DFT results

Crystal, Space group, Functional, Result
Mo5C2, C2/c, r2SCAN meta-GGA, relative spread of the superconducting gap Δ_k across the Fermi surface in r2SCAN 24 %; coherence length ξ of the defect-free superconductor calculated with the r2SCAN functional 23 nm; intrinsic London penetration depth calculated with r²SCAN 74 nm; r2SCAN-calculated λ × mean-squared phonon energy 649 meV²; ω_log 19.2 meV
B2HoOs, Pnma, r2SCAN meta-GGA, relative spread of the superconducting gap Δ_k across the Fermi surface in r2SCAN 46 %; coherence length ξ of the defect-free superconductor calculated with the r2SCAN functional 50 nm; intrinsic London penetration depth calculated with r²SCAN 131 nm; r2SCAN-calculated λ × mean-squared phonon energy 910 meV²; r2SCAN logarithmically averaged phonon energy ħω_log 23.8 meV; μ₀H_c(0 K) 39 mT